Computed values

| crystal | symmetry | case | method | remark | result |
|---|---|---|---|---|---|
| monoclinic hafnium dioxide | P21/c | Nb–La defect pair (Nb_Hf–La_Hf), charge -1, spin 1/2, about C1 symmetry, nucleus: La with 7 O at 2.25 to 2.44 Å, part of the defect, 3.34 Å from the atom with the most spin | DD-PBE0 on HSE06 geometries | - | net spin on the atom (in its Voronoi cell) 0.001 electrons |
| 2H-aluminum nitride | - | Si–Ge defect pair (Si_Al–Ge_Al), charge +1, spin 1/2, about Cs symmetry, nucleus: Si with 4 N at 1.72 to 1.80 Å, part of the defect, 3.22 Å from the atom with the most spin | DD-PBE0 on HSE06 geometries | this charge is never the stable one | net spin on the atom (in its Voronoi cell) 0.024 electrons |
| wurtzite GaN | P63mc | F on N's site next to Fe on Ga's site, charge +1, spin 2, about Cs symmetry, nucleus: F with 3 Ga at 2.09 to 2.14 Å, part of the defect, 2.68 Å from the atom with the most spin | PBEsol on HSE06 geometries | - | net spin on the atom (in its Voronoi cell) -0.004 electrons |
| cubic yttrium(III) oxide | - | Zn atom occupying an Y lattice site (Zn_Y), charge 0, spin 1/2, on the Y site with 6 O at a mean 2.28 Å, about C1 symmetry, nucleus: O with 4 Y at 2.26 to 2.37 Å, 2.79 Å from the atom with the most spin | r2SCAN on HSE06 geometries | a lower, rearranged state exists | net spin on the atom (in its Voronoi cell) 0.096 electrons |
| 4H-silicon carbide | - | complex formed by a vanadium atom occupying a Si lattice site and a F atom occupying a C lattice site, 4H polytype, charge +2, spin 1, on the hexagonal site of C and the quasi-cubic site of Si, about C1 symmetry, nucleus: V with 3 C at 1.99 to 2.03 Å and 1 F at 2.06 Å, part of the defect and with the most spin | DD-PBE0 on HSE06 geometries | - | net spin on the atom (in its Voronoi cell) 1.867 electrons |
| α-Al2O3 | R-3c | F on O's site next to Y on Al's site, charge 0, spin 1/2, about C1 symmetry, nucleus: Y with 6 O at 2.08 to 2.97 Å and 1 F at 2.12 Å, part of the defect and with the most spin | PBEsol on HSE06 geometries | this charge is never the stable one | net spin on the atom (in its Voronoi cell) 0.291 electrons |
| monoclinic ZrO2 | P21/c | Co on Zr's site, charge +2, spin 5/2, about C1 symmetry, nucleus: Co with 6 O at 1.73 to 2.18 Å, part of the defect and with the most spin | r2SCAN on HSE06 geometries | a lower, rearranged state exists; the ground state is unsure | net spin on the atom (in its Voronoi cell) 2.344 electrons |
| HfZrO4 | Pc | C on O's site next to W on Hf's site, polar orthorhombic phase, Hf and Zr in alternate (001) planes, charge +1, spin 1/2, on the O site with 2 Hf and 1 Zr at a mean 2.11 Å, about C1 symmetry, nucleus: Zr with 6 O at 2.03 to 2.26 Å and 1 C at 2.36 Å, 2.36 Å from the atom with the most spin | HSE | this charge is never the stable one | net spin on the atom (in its Voronoi cell) -0.002 electrons; net s spin on the atom (in its PAW sphere) -0.001 electrons; net d spin on the atom (in its PAW sphere) -0.003 electrons |
| zinc-blende gallium(III) phosphide | - | vacancy–Si defect pair (Vac_P–Si_Ga), charge -1, spin 1/2, about C1 symmetry, nucleus: Ga with 4 P at 2.36 to 2.37 Å, 3.99 Å from the atom with the most spin | r2SCAN on HSE06 geometries | a lower, rearranged state exists | net spin on the atom (in its Voronoi cell) 0.024 electrons |
| rutile stannic oxide | P42/mnm | Tc atom occupying a Sn lattice site (Tc_Sn), charge +1, spin 1, about C2h symmetry, nucleus: Sn with 6 O at 2.05 to 2.13 Å, 3.2 Å from the atom with the most spin, mean of 2 alike | HSE | - | net spin on the atom (in its Voronoi cell) 0.014 electrons; net s spin on the atom (in its PAW sphere) 0.013 electrons; net p spin on the atom (in its PAW sphere) 0.008 electrons; net d spin on the atom (in its PAW sphere) 0.002 electrons; net f spin on the atom (in its PAW sphere) 0.001 electrons |
| rutile TiO2 | P42/mnm | F on O's site next to F on O's site, charge +1, spin 1/2, about C1 symmetry, nucleus: F with 3 Ti at 2.12 to 2.14 Å, part of the defect, 6.78 Å from the atom with the most spin | r2SCAN on HSE06 geometries | this charge is never the stable one | net spin on the atom (in its Voronoi cell) 0.000 electrons |
| cubic diamond (carbon) | - | substitutional Nb (Nb_C), charge 0, spin 1/2, about D2d symmetry, nucleus: C with 4 C at 1.53 to 1.55 Å, 4.39 Å from the atom with the most spin, mean of 8 alike | r2SCAN on HSE06 geometries | - | net spin on the atom (in its Voronoi cell) 0.001 electrons |
| low quartz (silicon dioxide) | - | vacancy–S defect pair (Vac_Si–S_O), charge -1, spin 1/2, about C1 symmetry, nucleus: Si with 4 O at 1.58 to 1.65 Å, 3.23 Å from the atom with the most spin | r2SCAN on HSE06 geometries | this charge is never the stable one | net spin on the atom (in its Voronoi cell) 0.011 electrons |
| rock-salt magnesia | - | Ti–B defect pair (Ti_Mg–B_Mg), charge 0, spin 3/2, about C1 symmetry, nucleus: Ti with 6 O at 2.08 to 2.26 Å, part of the defect and with the most spin | DD-PBE0 on HSE06 geometries | a state with opposed spins is lower; the ground state is unsure | net spin on the atom (in its Voronoi cell) 1.690 electrons |